HSE06 gives Al on the Ge site in rutile GeO₂ (charge 0, spin 1/2, about Cs symmetry, nucleus: O with 1 Al at 1.97 Å and 2 Ge at 1.98 to 2.02 Å, with the most spin) an isotropic ¹⁷O hyperfine coupling a of -54.5 MHz, an axial ¹⁷O hyperfine coupling b (A∥ = a + 2b) of -120 MHz, a quadrupole coupling eQVzz/h of ¹⁷O of -11.0 MHz, a field-gradient asymmetry η of 0.35, a net spin on the atom (in its Voronoi cell) of 0.786 electrons and a net s spin on the atom (in its PAW sphere) of 0.012 electrons.
r2SCAN+rVV10 predicts that the reaction 1/2 F2(g) → F(surface) on initially clean TiN(100) after adsorption of 2.8 F atoms per nm² (simulation cell with a 0.71 nm² cross-section parallel to the surface) (remark: not checked against measurements) has a mean reaction energy (from zero up to this coverage) of -4.62 eV and a mean reaction energy (from 1.4 per nm² up to this coverage) of -4.57 eV.
r2SCAN gives an In atom (bonded to 5 O; 3.74 Å from the defect) at an O vacancy holding two H (charge +2; as one H on metal and a hydroxyl; the missing O was bonded to 2 Ga and 1 Zn; nearest metals Ga at 1.7 Å, Ga at 1.9 Å, In at 4.0 Å, Ga at 4.0 Å and Zn at 4.2 Å) in amorphous InGaZnO4 of low density (5.24 g/cm³) (remark: not checked against measurements; a learned potential made the glass; without the cell's charged background, about 0.2 eV higher per unit of positive charge; with the core hole its sign may differ) an initial-state In 1s binding-energy shift (relative to its element's mean in the defect-free film) of -0.34 eV and an initial-state In 1s binding-energy shift (relative to the same atom without the defect) of 0.00 eV.
r2SCAN predicts that vacancy-assisted Sn migration in TiSi₂ (Fddd) (substitutional on the Si site, paired with V_Si, lattice parameters a < b < c) (remark: not checked against measurements) has a solute-vacancy binding energy (positive if they attract) of 0.39 eV.
transition-state theory on optB88-vdW//r2SCAN+rVV10 gives the reaction [C2H6N]* + Hf(OtBu)4 → OtBu* + [C2H6N]Hf(OtBu)3 (Hf(OtBu)4 = tetrakis(tert-butoxo)hafnium) at a full inhibitor layer of bis(dimethylamino)dimethylsilane (bound by SiMe2(NMe2)2 → SiC4H12N* + C2H6N*; 1.3 per nm²) on bare W(110) slab (supercell area 1.48 nm², p_gas = 10 Pa) (remark: not checked against measurements; from a constrained structure, not a true saddle; the final products' energy is unknown; with estimated vibrations) a log10 of the net rate per site in s⁻¹, ignoring competing reactions (150 °C) of -43.4, a log10 of the net rate per site in s⁻¹, ignoring competing reactions (250 °C) of -36.6 and a log10 of the net rate per site in s⁻¹, ignoring competing reactions (350 °C) of -31.8.
HISS predicts that nitrogen substituting for oxygen in amorphous indium gallium oxide with In:Ga = 1:2 (on a threefold-coordinated O site with Ga neighbors at 1.86, 1.87 and 2.06 Å in the pristine host) (remark: a learned potential made the glass; not checked against measurements, and a related check on crystals missed; a single hole may be bound too weakly; one site in one model) has a transition level below conduction band (+1/0) of 1.78 eV, a transition level below conduction band (0/-1) of 1.18 eV, a transition level above valence band (+1/0) of 2.09 eV and a transition level above valence band (0/-1) of 2.69 eV.
HSE06 (partly with r2SCAN force constants) + T-matrix and Boltzmann transport gives Sb on P's site in zinc-blende BP (F-43m) (neutral, 1e20 defects/cm³, 300 K, relaxation-time approximation) (remark: the same calculation in r2SCAN missed its lab check) a phonon frequency (below which 50% of the heat is carried) of 6.1 THz and a phonon mean free path (below which 50% of the heat is carried) of 100 nm.
LDA predicts that Mg,O-codoped wurtzite AlN with 8.33% of the cation sites occupied by Mg and 8.33% of the anion sites by O (zero stress, single Al₄₄Mg₄N₄₄O₄ SQS, homogeneous polarization switching via the nonpolar h-BN-like phase) (remark: the same calculation in r2SCAN+rVV10 missed its lab check; real films switch at far lower fields) has an intrinsic coercive field from the path's steepest slope (forward) of 23.7 MV/cm and an intrinsic coercive field from the path's steepest slope (backward) of 23.7 MV/cm.
transition-state theory on rev-vdW-DF2//r2SCAN+rVV10 gives the reaction MoCp2H2 → MoH(C5H5)2* + H* (MoCp2H2 = bis(cyclopentadienyl)dihydridomolybdenum) on monoclinic ZrO₂(1̄11), hydroxylated (4.5 bridging OH per nm²) (supercell area 1.33 nm², p_gas = 10 Pa) (remark: this method missed its lab check on sticking probabilities; includes a rearrangement of the surface; the product can fall back, so it assumes a further step that takes 1 s; with estimated vibrations) a log10 of the net rate per site in s⁻¹, ignoring competing reactions (150 °C) of -18.0, a log10 of the net rate per site in s⁻¹, ignoring competing reactions (250 °C) of -14.9, a log10 of the net rate per site in s⁻¹, ignoring competing reactions (350 °C) of -14.2 and a log10 of the net rate per site in s⁻¹, ignoring competing reactions (450 °C) of -14.1.
r2SCAN predicts that S impurity at the Sigma 3 (112) symmetric tilt boundary about [11̄0] in bcc Mo (solute coverage of one atom per 0.73 nm²) (remark: not checked against measurements) has a free-surface segregation energy from a substitutional site in bulk Mo (negative if bound) (solute left where the cleavage finds it) of -3.82 eV.
RPBE//rev-vdW-DF2 predicts that the surface reaction SiClI* → SiI* + Cl* on the Si-terminated MnP-type RhSi(011) surface (axes b < a < c) has an activation barrier from the adsorbed reactant of 0.28 eV.
HSE06 ΔSCF on r2SCAN geometries gives an In atom (neighbours O at 2.08, 2.13, 2.14, 2.16 and 2.18 Å; nearest metal In at 3.24 Å; 2.47 Å from the defect) at an O vacancy (charge +2; the missing O was bonded to 1 In, 1 Ga and 2 Zn; nearest metals Zn at 2.1 Å, In at 2.5 Å, Ga at 2.6 Å, Zn at 2.7 Å and Zn at 3.5 Å) in amorphous InGaZnO_x (In/Ga/Zn molar ratio 4/2/3) (remark: not checked against measurements; a learned potential made the glass; includes a lasting rearrangement of the glass; without the cell's charged background, about 0.2 eV higher per unit of positive charge) a core-level In 3d binding-energy shift (relative to its element's mean in the defect-free film) of 0.38 eV.